First-principles data

crystal, system, method, remark, result
antimony tritelluride (Sb2Te3), "lattice Sb atom given an initial recoil energy, tetradymite structure, bonded to 6 Te, 140-atom cell at 0 K, at r2SCAN+rVV10's lattice, kicked about 3° off the line of one of its bonds, away from that neighbour, 3° from pointing at a bonded neighbour, 127° from the c axis, on a line that passes 0.2 Å from the Te atom 3.2 Å ahead, one trajectory after a recoil of 22.6 eV", r2SCAN, not checked against measurements, total formation energy of the relaxed residual defects 3.05 eV
IGZO (InGaZnO4), "lattice O atom given an initial recoil energy, layered, Ga/Zn-ordered structure, axes b < a < c, bonded to 1 Ga and 3 In, 182-atom cell at 0 K, kicked about 3° off [-100], 28° from pointing at a bonded neighbour, on a line that passes 1.1 Å from the In atom 2.0 Å ahead", r²SCAN molecular dynamics, not checked against measurements; may depend on the k-points and the cell's size, stored defect energy after relaxation (22.6 eV PKA) 5.72 eV; stored defect energy after relaxation (24.8 eV PKA) 5.72 eV